Calculated properties

We ran r²SCAN on a H interstitial (H_i) in hafnium niobium carbide (HfNb5C6) in C2/m, monoclinic and found that its binding energy of a single interstitial H atom is -1.65 eV, its relaxation volume of one H interstitial is 3.8 Å3 and its net spin moment change of the simulation cell after inserting one hydrogen atom is 0.00 μB.

When a H interstitial (H_i) in intermetallic ScPtIn in P-62m, hexagonal is calculated with r²SCAN, the binding energy of a single interstitial H atom is 0.20 eV, the relaxation volume of one H interstitial is 1.0 Å3 and the net spin moment change of the simulation cell after inserting one hydrogen atom is 0.00 μB.

When a H interstitial (H_i) in intermetallic PrPdHg in P-62m, hexagonal is calculated with r²SCAN (remark: 4f moments left out), the binding energy of a single interstitial H atom is 0.32 eV, the relaxation volume of one H interstitial is 3.6 Å3 and the net spin moment change of the simulation cell after inserting one hydrogen atom is 0.00 μB.

We ran r²SCAN on a H interstitial (H_i) in intermetallic TaW7 in Im-3m, cubic and found that its binding energy of a single interstitial H atom is -0.65 eV, its relaxation volume of one H interstitial is 3.1 Å3 and its net spin moment change of the simulation cell after inserting one hydrogen atom is 0.00 μB.

When a H interstitial (H_i) in magnesium copper arsenide (MgCuAs) in Pnma, orthorhombic is calculated with r²SCAN, the binding energy of a single interstitial H atom is -1.24 eV, the relaxation volume of one H interstitial is 17.7 Å3 and the net spin moment change of the simulation cell after inserting one hydrogen atom is 0.00 μB.

We ran r²SCAN on a H interstitial (H_i) in intermetallic CaSn in Cmcm, orthorhombic and found that its binding energy of a single interstitial H atom is 0.19 eV, its relaxation volume of one H interstitial is 0.3 Å3 and its net spin moment change of the simulation cell after inserting one hydrogen atom is 0.00 μB.

We ran r²SCAN on a H interstitial (H_i) in tantalum germanide (Ta5Ge3) in I4/mcm, tetragonal and found that its binding energy of a single interstitial H atom is 0.01 eV, its relaxation volume of one H interstitial is 2.5 Å3 and its net spin moment change of the simulation cell after inserting one hydrogen atom is 0.00 μB.

We ran r²SCAN on interstitial H in KAg2In3 in Cmcm and found that its binding energy of a single interstitial H atom is -0.08 eV, its relaxation volume of one H interstitial is 1.4 Å3 and its net spin moment change of the simulation cell after inserting one hydrogen atom is 0.00 μB.

We ran r²SCAN on a H interstitial (H_i) in zirconium aluminum carbide (Zr2Al4C5) in R-3m, rhombohedral and found that its binding energy of a single interstitial H atom is 0.21 eV, its relaxation volume of one H interstitial is 1.3 Å3 and its net spin moment change of the simulation cell after inserting one hydrogen atom is 0.00 μB.

We ran r²SCAN on a H interstitial (H_i) in rhodium silicide (Rh4Si5) in P21/m, monoclinic and found that its binding energy of a single interstitial H atom is -0.70 eV, its relaxation volume of one H interstitial is 2.8 Å3 and its net spin moment change of the simulation cell after inserting one hydrogen atom is 0.00 μB.

When interstitial H in Th4Pd15Zn in P4/mmm is calculated with r²SCAN, the binding energy of a single interstitial H atom is 0.05 eV, the relaxation volume of one H interstitial is 2.9 Å3 and the net spin moment change of the simulation cell after inserting one hydrogen atom is 0.00 μB.

When a H interstitial (H_i) in strontium rhodium boride (SrRh2B2) in Fddd, orthorhombic is calculated with r²SCAN, the binding energy of a single interstitial H atom is -0.40 eV, the relaxation volume of one H interstitial is 2.8 Å3 and the net spin moment change of the simulation cell after inserting one hydrogen atom is 0.00 μB.

We ran r²SCAN on interstitial H in HfO2 in Pca21 and found that its binding energy of a single interstitial H atom is -2.77 eV, its relaxation volume of one H interstitial is 1.7 Å3 and its net spin moment change of the simulation cell after inserting one hydrogen atom is 1 μB.

We ran r²SCAN on a H interstitial (H_i) in lithium palladium arsenide (LiPd7As2) in I4/mmm, tetragonal and found that its binding energy of a single interstitial H atom is 0.25 eV, its relaxation volume of one H interstitial is 2.0 Å3 and its net spin moment change of the simulation cell after inserting one hydrogen atom is 0.00 μB.

When a H interstitial (H_i) in intermetallic Mg3Cu3Ga8 in Immm, orthorhombic is calculated with r²SCAN, the binding energy of a single interstitial H atom is -0.64 eV, the relaxation volume of one H interstitial is 2.9 Å3 and the net spin moment change of the simulation cell after inserting one hydrogen atom is 0.00 μB.

When interstitial H in Cd3Se2S in Cc is calculated with r2SCAN+rVV10 (remark: sensitive to the k-mesh, may include the filling of a band), the binding energy of a single interstitial H atom is -1.61 eV.